| Crystal | Symmetry | System | Functional | Remark | Result |
|---|---|---|---|---|---|
| gamma-CuBr | F-43m | - | RPBE//rev-vdW-DF2 | not checked against measurements | free energy of formation at 200 °C from solid copper and Br₂ gas at 1 bar, with harmonic phonons -0.076 eV/atom; free energy of formation at 300 °C from solid copper and Br₂ gas at 1 bar, with harmonic phonons -0.046 eV/atom; free energy of formation at 400 °C from solid copper and Br₂ gas at 1 bar, with harmonic phonons -0.017 eV/atom |
| atomic H adsorbed on Al/Ir-terminated IrAl(110) precovered with 3.9 Al per nm² | - | lateral cell area: 1.02 nm² | rev-vdW-DF2 | - | closest H(ads)–Al(surf) contact 1.60 Å |
| bilayer of WSSe (Se-W-S from the bottom) on MoSSe (S-Mo-Se from the bottom) midway between AbA BcB and AbA CaC stacking | - | anion positions in capital letters, lowest plane first, strained to remove the lattice mismatch | LDA | not checked against measurements | E − E(AbA BcB) 16.12 meV per unit cell; vertical distance between the nearest atomic planes of adjacent layers 3.262 Å; dipole potential step (upper vacuum relative to lower vacuum) 54.6 mV |
| alpha-quartz SiO₂ | P3₂21 | magnesium–boron complex (Mg_Si–B_Si), charge -2, spin 1/2, about C1 symmetry, nucleus: B with 4 O at 1.44 to 1.47 Å, part of the defect, 1.47 Å from the atom with the most spin | r²SCAN on HSE06 geometries | - | C_Q(¹¹B) -0.35 MHz; ∫(ρ↑ − ρ↓) dV over the atom's Voronoi cell -0.015 electrons |
| attack of H₃PO₄ in water that splits the Ga–N bond of [Ga(OH)₃–NH₂]⁻ (an anionic cluster modeling GaN in an alkaline environment) | - | 3 added explicit waters, c(etchant) = 1 mol/L, via initial addition of the new group to the metal | ωB97M-V/C-PCM//B3LYP-D4 | this method missed its lab check; includes the metal's uptake of water; the metal may hold too few waters | reactant-complex free energy at 25 °C, referenced to the free reactants -86.3 kJ/mol; Gibbs energy of activation Δ‡G for TS1 measured from the isolated reactants (formation of the Ga-O bond, 25 °C) -80.6 kJ/mol; Gibbs energy with respect to the infinitely separated reactants of the intermediate with the bond intact and a new group other than water coordinated to the metal at 25 °C -102.8 kJ/mol; relative free energy of TS2 at 25 °C (Ga-N cleavage, separated reactants taken as zero) -81.3 kJ/mol; Gibbs free energy change from the separated reactants to the product complex at 25 °C -99.7 kJ/mol |
| aqueous-phase scission of the tin–oxygen bond in Sn(OH)₃-OSn(OH)₃ (a molecular model for SnO₂) by H₃PO₄ | - | 3 added explicit waters, c(etchant) = 1 mol/L, via initial addition of the new group to the metal | ωB97M-V/C-PCM//B3LYP-D4 | this method missed its lab check; the change with temperature is unreliable; rough, as its top isn't a saddle; the metal has fewer neighbors than in many solids, so may react far more easily than its film; the metal may hold too few waters; ωB97M-V's barriers on metals are below measured ones; forms with a further bridge, which can be much lower, were left out | base-10 logarithm of the per-bond Eyring rate in s⁻¹ at 80 °C and an etchant concentration of 1 mol L⁻¹ 3.5; base-10 logarithm of the per-bond Eyring rate in s⁻¹ at 160 °C and an etchant concentration of 1 mol L⁻¹ 5.1 |
| an adlayer of AlF on Ru(0001) | - | 1.02 nm² cell | RPBE//rev-vdW-DF2 | not checked against measurements; lies above a mixture of thinner and denser layers in rev-vdW-DF2 | E_ads per adsorbate at 3.9 nm⁻² (average, negative = bound) -2.74 eV; E_ads per adsorbate at 5.9 nm⁻² (average, negative = bound) -2.74 eV; E_ads per adsorbate at 9.8 nm⁻² (average, negative = bound) -2.71 eV |
| gas-phase reaction SiH3Me → SiH2 + CH4 | - | - | ωB97M-V//PBE0-D3(BJ) | this method missed its lab check | single-step barrier height in enthalpy at 298 K 301.2 kJ/mol; ΔG^‡ for one step at 298 K, 1 bar 296 kJ/mol; ΔG^‡ for one step at 500 K, 1 bar 294 kJ/mol; ΔG^‡ for one step at 700 K, 1 bar 291 kJ/mol |
| the gas-phase reaction Ti(MeCp)Et3 → Ti(MeCp)HEt2 + C2H4 | - | - | CCSD(T)//PBE0-D3(BJ) | not checked against measurements | ΔH_298K for the reaction 115.1 kJ/mol |
| cyclo[CH₂CH₂CH₂CHCH]* → cyclo[CH₂CH₂CHCHCH]* + H* on Al/Co-terminated CoAl(110) | - | - | rev-vdW-DF2 | not checked against measurements | reaction energy E_rxn, non-interacting separate adsorbates -0.18 eV |
| tetragonal rutile SnO₂ | - | manganese substitutional on tin (Mn_Sn) | DD-RSH-CAM | this method missed its lab check on levels | emission FWHM at 300 K for hole capture in charge state -1 0.64 eV |
| Al₂NiSc | Cmcm | - | PBEsol | not checked against measurements | total EPC strength λ 0.250; λ_tr (∥ a) 0.255; electron–phonon transport coupling parameter λ_tr for current along b 0.318; transport EPC constant λ_tr (c axis) 0.229; ω_ln (log-averaged phonon frequency) 22.3 meV |